When P replacing Ga (PGa) in zinc-blende gallium(III) arsenide (F4̄3m, #216) (charge +2, atom: Ga with 4 As at 2.43 to 2.53 Å, 4.0 Å from the defect) is calculated with HSE06 ΔSCF on r2SCAN geometries (remark: such values missed their lab check, which had only other elements; one k-point can split like atoms by about 0.3 eV), the EB(Ga 2p) − EB(Ga 2p, perfect crystal) is 0.54 eV. When a Ga atom (with a share of the trapped electrons; neighbours O at 1.87, 1.87 and 1.97 Å; nearest metal Ga at 2.45 Å; 1.27 Å from the defect) at an O vacancy (charge 0; the missing O was bonded to 3 Ga; nearest metals Ga at 1.3 Å, Ga at 1.7 Å, Ga at 3.0 Å, Ga at 3.2 Å and Ga at 3.3 Å) in amorphous Ga₂O₃ is calculated with HSE06 ΔSCF on r2SCAN geometries (remark: not checked against measurements; a learned potential made the glass; includes a lasting rearrangement of the glass), the Ga 2p core-level binding energy shift relative to the Ga average in the defect-free film is -0.03 eV. When a Ga atom (neighbours O at 1.81, 1.81 and 1.84 Å; H at 1.73 Å; nearest metal Zn at 2.72 Å; 1.73 Å from the defect) at an O vacancy holding two H (charge 0; as two H on metals; the missing O was bonded to 1 Ga and 2 Zn; nearest metals Zn at 1.8 Å, Zn at 1.9 Å, Ga at 2.4 Å, Zn at 3.3 Å and Ga at 3.3 Å) in amorphous indium gallium zinc oxide with an atomic ratio of In:Ga:Zn = 1:1:4 is calculated with HSE06 ΔSCF on r2SCAN geometries (remark: not checked against measurements; a learned potential made the glass), the Ga 2p core-level binding energy shift relative to the Ga average in the defect-free film is 0.50 eV. We ran HSE06 ΔSCF on r2SCAN geometries on a Ga atom (neighbours O at 1.88, 1.94, 1.94, 1.97 and 1.98 Å; nearest metal In at 3.01 Å; 3.2 Å from the defect) at interstitial H (charge +1; as a hydroxyl; nearest metals Ga at 2.3 Å, In at 2.5 Å, Ga at 2.7 Å, Ga at 2.8 Å and In at 3.1 Å) in amorphous In-Ga mixed oxide with a molar In-to-Ga ratio of 1:2 (remark: not checked against measurements; a learned potential made the glass; without the cell's charged background, about 0.2 eV higher per unit of positive charge) and found that its Ga 2p core-level binding energy shift relative to the Ga average in the defect-free film is -0.12 eV. When the metal atom (of those within 4 Å) whose 1s level changes most at interstitial H (charge +1) in amorphous In-Ga mixed oxide with a molar In-to-Ga ratio of 3:1 is calculated with HSE06 ΔSCF on r2SCAN geometries (remark: not checked against measurements; a learned potential made the glass; without the cell's charged background, about 0.2 eV higher per unit of positive charge; some sites aren't minima in HSE06; some sites include a lasting rearrangement of the glass), the Ga 2p BE shift vs. the defect-free film's Ga mean (average of 4 Ga sites) is 0.22 eV, the lowest Ga 2p chemical shift from the mean gallium binding energy in the defect-free film (4 sites where the atom is gallium) is 0.01 eV and the Ga 2p chemical shift with respect to the average Ga 2p binding energy in the defect-free film, highest of 4 sites where that atom is gallium is 0.44 eV. We ran r2SCAN ΔSCF on the N–vacancy complex (NO–VO) in IGZO (P2/m, #10) (Ga and Zn ordered in rows, charge +1, on the O site with 2 Ga at 1.88 to 2.15 Å and 2 Zn at 1.97 Å, atom: Ga with 3 O at 1.89 Å and 1 N at 1.90 Å, 1.9 Å from the defect) (remark: such values missed their lab check, which had only other elements) and found that its EB(Ga 2p) − EB(Ga 2p, perfect crystal) is 0.38 eV, its Ga 2p initial-state CLS vs. defect-free bulk is 0.61 eV and its screening contribution to the Ga 2p binding-energy shift with respect to the pristine crystal is -0.23 eV. When a Ga atom (bonded to 3 N at 1.93 to 1.94 Å; 2.0 Å from the defect's centre; 5.9 Å into the GaN from the interface at the Ga face (0001) of GaN) at an N vacancy (charge +1; 5.9 Å into the GaN from the interface at the N face (000-1) of GaN) in a stack of GaN/SiO₂ heterostructure formed on the polar surfaces of GaN is calculated with r2SCAN ΔSCF on HSE06 geometries (remark: atoms' shifts narrowly missed their lab check; one small model of the interface), the defect-induced shift in the Ga 2p binding energy of the same atom is 0.55 eV. When a Ga atom (neighbours O at 1.82, 1.88 and 1.88 Å; H at 1.63 Å; nearest metal Zn at 3.15 Å; 1.63 Å from the defect) at an O vacancy holding one H (charge -1; as H on metal; the missing O was bonded to 2 Ga and 1 Zn; nearest metals Ga at 1.7 Å, Ga at 1.9 Å, Zn at 2.4 Å, Ga at 2.6 Å and Ga at 3.7 Å) in amorphous indium gallium zinc oxide with an atomic ratio of In:Ga:Zn = 2:1:1 is calculated with r2SCAN ΔSCF (remark: not checked against measurements; a learned potential made the glass; the structure isn't a minimum in HSE06; metals trap two of the electrons, and in HSE06 such forms are almost never as stable as charge +1; without the cell's charged background, about 0.2 eV higher per unit of positive charge), the Ga 2p core-level binding energy shift relative to the Ga average in the defect-free film is 0.27 eV. We ran PBEsol ΔSCF on r2SCAN geometries on the O–F complex (O_N–Fᵢ) in alpha-gallium(III) nitride (charge 0, atom: Ga with 1 F at 1.89 Å and 3 N at 1.91 to 1.93 Å, 1.9 Å from the defect) (remark: such values missed their lab check, which had only other elements) and found that its EB(Ga 2p) − EB(Ga 2p, perfect crystal) is 0.48 eV. We ran r2SCAN ΔSCF on a Ga atom (with a share of the trapped electrons; neighbours O at 1.90, 1.92 and 1.92 Å; nearest metal Zn at 2.45 Å; 1.6 Å from the defect) at an O vacancy (charge 0; the missing O was bonded to 1 Ga and 2 Zn; nearest metals Zn at 1.6 Å, Ga at 1.6 Å, Zn at 2.2 Å, Zn at 2.6 Å and Ga at 3.3 Å) in amorphous indium gallium zinc oxide with an atomic ratio of In:Ga:Zn = 1:3:6 (remark: not checked against measurements; a learned potential made the glass) and found that its Ga 2p core-level binding energy shift relative to the Ga average in the defect-free film is -0.45 eV. We ran LAK ΔSCF on r2SCAN geometries on a Ga atom (neighbours O at 1.93, 1.93, 1.99 and 2.03 Å; H at 1.66 Å; nearest metal Zn at 3.12 Å; 1.66 Å from the defect) at an O vacancy holding two H (charge 0; as two H on metals; the missing O was bonded to 3 In and 1 Ga; nearest metals Ga at 1.9 Å, In at 2.3 Å, In at 2.3 Å, In at 2.4 Å and In at 3.5 Å) in amorphous indium gallium zinc oxide with an atomic ratio of In:Ga:Zn = 5:1:3 (remark: not checked against measurements; a learned potential made the glass) and found that its Ga 2p core-level binding energy shift relative to the Ga average in the defect-free film is 0.16 eV. When a Ga atom (bonded to 4 O at 1.80 to 1.92 Å; 1.0 Å into the β-Ga2O3 from the interface) in a stack of a-SiO₂/β-Ga₂O₃(001) is calculated with r2SCAN ΔSCF on HSE06 geometries (remark: atoms' shifts narrowly missed their lab check; one small model of the interface), the ΔBE of Ga 2p (reference: mean line inside β-Ga₂O₃) is 0.30 eV. We ran HSE06 ΔSCF on r2SCAN geometries on a Ga atom (neighbours O at 1.87, 1.90, 1.93 and 1.97 Å; H at 1.69 Å; nearest metal Ga at 2.91 Å; 1.69 Å from the defect) at an O vacancy holding one H (charge +1; as H on metal; the missing O was bonded to 1 In and 2 Ga; nearest metals Ga at 2.0 Å, In at 2.0 Å, Ga at 2.4 Å, Ga at 3.5 Å and Zn at 3.5 Å) in amorphous indium gallium zinc oxide with an atomic ratio of In:Ga:Zn = 2:3:1 (remark: not checked against measurements; a learned potential made the glass; without the cell's charged background, about 0.2 eV higher per unit of positive charge) and found that its Ga 2p core-level binding energy shift relative to the Ga average in the defect-free film is -0.22 eV. When a Ga atom (neighbours O at 1.83, 1.84, 1.85 and 1.87 Å; nearest metal Zn at 3.07 Å) in amorphous indium gallium zinc oxide with an atomic ratio of In:Ga:Zn = 2:1:2 (defect-free, quenched sample 3) is calculated with HSE06 ΔSCF on r2SCAN geometries (remark: not checked against measurements; a learned potential made the glass), the Ga 2p core-level binding energy shift relative to the Ga average in the defect-free film is 0.03 eV. We ran HSE06 ΔSCF on r2SCAN geometries on a Ga atom (with a share of the trapped electrons; neighbours O at 1.86, 1.91 and 1.96 Å; nearest metal In at 3.05 Å; 1.78 Å from the defect) at an O vacancy (charge 0; the missing O was bonded to 1 In and 2 Ga; nearest metals In at 1.7 Å, Ga at 1.8 Å, Ga at 2.5 Å, Ga at 3.3 Å and In at 3.4 Å) in amorphous In-Ga oxide (In:Ga = 2:1) (remark: not checked against measurements; a learned potential made the glass; includes a lasting rearrangement of the glass) and found that its Ga 2p core-level binding energy shift relative to the Ga average in the defect-free film is -0.63 eV. We ran HSE06 ΔSCF on r2SCAN geometries on the nearest metal to an H on metal at an O vacancy holding one H (charge -1; with two electrons trapped on metals) in amorphous In-Ga oxide (In:Ga = 1:5) (remark: not checked against measurements; a learned potential made the glass; without the cell's charged background, about 0.2 eV higher per unit of positive charge; some sites include a lasting rearrangement of the glass; most sites are probably less stable than at charge +1) and found that its Ga 2p BE shift vs. the defect-free film's Ga mean (average of 6 Ga sites) is -0.15 eV, its lowest Ga 2p chemical shift from the mean gallium binding energy in the defect-free film (6 sites where the atom is gallium) is -0.39 eV and its Ga 2p chemical shift with respect to the average Ga 2p binding energy in the defect-free film, highest of 6 sites where that atom is gallium is 0.13 eV. When a Ga atom (neighbours O at 1.83, 1.85 and 1.91 Å; H at 1.56 Å; nearest metal Zn at 2.85 Å; 1.56 Å from the defect) at interstitial H (charge -1; as H on metal; nearest metals Ga at 1.6 Å, Zn at 2.4 Å, Ga at 3.0 Å, Ga at 3.2 Å and Zn at 3.3 Å) in amorphous Ga-Zn mixed oxide with a molar Ga-to-Zn ratio of 1:1 is calculated with LAK ΔSCF on r2SCAN geometries (remark: not checked against measurements; a learned potential made the glass; usually not the lowest form at this charge; without the cell's charged background, about 0.2 eV higher per unit of positive charge), the Ga 2p core-level binding energy shift relative to the Ga average in the defect-free film is -0.39 eV. We ran r2SCAN ΔSCF on the nearest metal to an H on metal at an O vacancy holding one H (charge -1; with two electrons trapped on metals) in amorphous indium gallium zinc oxide with an atomic ratio of In:Ga:Zn = 1:4:1 (remark: not checked against measurements; a learned potential made the glass; without the cell's charged background, about 0.2 eV higher per unit of positive charge; some sites may ionize in a larger cell; some sites include a lasting rearrangement of the glass; most sites are probably less stable than at charge +1) and found that its Ga 2p BE shift vs. the defect-free film's Ga mean (average of 6 Ga sites) is -0.21 eV, its lowest Ga 2p chemical shift from the mean gallium binding energy in the defect-free film (6 sites where the atom is gallium) is -0.49 eV, its Ga 2p chemical shift with respect to the average Ga 2p binding energy in the defect-free film, highest of 6 sites where that atom is gallium is 0.34 eV, its site-averaged gallium 2p core-electron binding energy shift (ΔCEBE) for the 3 sites bonded to 3 oxygen and 1 hydrogen atoms, relative to the gallium mean in the defect-free film is -0.21 eV and its site-averaged gallium 2p core-electron binding energy shift (ΔCEBE) for the 3 sites bonded to 4 oxygen and 1 hydrogen atoms, relative to the gallium mean in the defect-free film is -0.21 eV. When a Ga atom (bonded to 4 As at 2.48 to 2.49 Å; 9.1 Å into the In0.5Ga0.5As from the interface) in a stack of Al₂O₃ layer on the (110) surface of In₀.₅Ga₀.₅As is calculated with HSE06 ΔSCF (remark: atoms' shifts narrowly missed their lab check; one small model of the interface; the alloy is an ordered stand-in), the core-level shift (CLS) of Ga 2p from its mean binding energy at interior sites of the In₀.₅Ga₀.₅As is 0.01 eV. We ran HSE06 ΔSCF on r2SCAN geometries on a Ga atom (neighbours O at 1.91, 1.92, 2.11 and 2.17 Å; H at 1.54 Å; nearest metal Ga at 2.83 Å; 1.54 Å from the defect) at an O vacancy holding one H (charge -1; as H on metal; the missing O was bonded to 3 Ga; nearest metals Ga at 1.4 Å, Ga at 1.6 Å, Ga at 2.2 Å, Ga at 3.4 Å and Zn at 3.4 Å) in amorphous Ga-Zn mixed oxide with a molar Ga-to-Zn ratio of 2:1 (remark: not checked against measurements; a learned potential made the glass; metals trap two of the electrons, and in HSE06 such forms are almost never as stable as charge +1; without the cell's charged background, about 0.2 eV higher per unit of positive charge) and found that its Ga 2p core-level binding energy shift relative to the Ga average in the defect-free film is 0.00 eV. We ran HSE06 ΔSCF on a Ga atom (bonded to 3 N at 1.87 to 1.90 Å; 2.2 Å from the defect's centre; 1.3 Å into the Al0.25Ga0.75N from the interface at the Ga face (0001) of Al0.25Ga0.75N) at an O vacancy (charge +2; 0.8 Å into the amorphous Al2O3 from the interface at the Ga face (0001) of Al0.25Ga0.75N) in a stack of Al₂O₃ layer on the (0001) surface of Al₀.₂₅Ga₀.₇₅N (remark: atoms' shifts narrowly missed their lab check; one small model of the interface; the glass has partly ordered) and found that its Ga 2p core-level shift (CLS) from the mean binding energy inside the Al₀.₂₅Ga₀.₇₅N in the absence of the defect is 1.64 eV.